Computed values

At the vdW-DF3-opt2 level, SrPbGe2O6 (Fm-3m) (+1.5% uniaxial strain along [111]) shows an elastic strain energy of 2.517 meV per atom and an axial stress under uniaxial loading (tensile positive) of 4.885 GPa.
At the DFT (PBEsol) level, Pd₄Ag₅ (Immm) (ε_biax = +3% in the (100) plane) (remark: doubtful) shows an elastic strain energy of 20.59 meV per atom.
At the PET-OMAD-S (machine-learned potential) level, ZrCoSi (Pnma) (ε_biax = +3% in the (100) plane) shows an elastic strain energy of 23.34 meV per atom and a mean in-plane stress σ∥ (positive = tensile) of 8.498 GPa.
At the PET-OMAD-S (machine-learned potential) level, TiCu5 (F-43m) (+1.5% uniaxial strain along [110]) shows an elastic strain energy of 1.660 meV per atom and an axial stress under uniaxial loading (tensile positive) of 2.795 GPa.
According to PET-MAD-S 1.6 (machine-learned potential), Au₈Ag₃ (C2/m) (ε_biax = +1.5% in the (001) plane) has an elastic strain energy of 2.497 meV per atom and a mean in-plane stress σ∥ (positive = tensile) of 1.394 GPa.
According to DFT (PBEsol), Pt₇Al (Fm-3m) (+3% strain along the [111] axis, no transverse cell relaxation) has an elastic strain energy of 14.77 meV per atom and an axial stress under uniaxial loading (tensile positive) of 10.19 GPa.
According to BEEF-vdW, NbAs₂ (C2/m) (ε_biax = -1.2% in the (001) plane) has an elastic strain energy of 4.830 meV per atom and a mean in-plane stress σ∥ (positive = tensile) of -3.394 GPa.
At the rev-vdW-DF2 level, ordered As₂Te₁.₅S₁.₅ (Cm) (ε_biax = -1.2% in the (001) plane) shows an elastic strain energy of 1.663 meV per atom and a mean in-plane stress σ∥ (positive = tensile) of -0.880 GPa.
According to PET-OMat-S (machine-learned potential), Zr2TiWSi4 (Pm) (+2.25% biaxial strain in the (001) plane, other dimensions held) has an elastic strain energy of 18.91 meV per atom and a mean in-plane stress σ∥ (positive = tensile) of 7.788 GPa.
According to PET-OMat-S (machine-learned potential), Rb2TiWN4 (I-4) (+2% biaxial strain in the (001) plane) has an elastic strain energy of 3.628 meV per atom and a mean in-plane stress σ∥ (positive = tensile) of 1.480 GPa.
According to DFT (PBEsol), alpha-Y₂Si₂O₇ (+1% strain along the [001] axis, no transverse cell relaxation) has an elastic strain energy of 0.713 meV per atom and an axial stress under uniaxial loading (tensile positive) of 1.898 GPa.
At the MACE-MPA-0 (machine-learned potential) level, HfMnCoPt (Pmmm) (+1% biaxial strain parallel to (001), zero out-of-plane strain) shows an elastic strain energy of 3.917 meV per atom and a mean in-plane stress σ∥ (positive = tensile) of 4.128 GPa.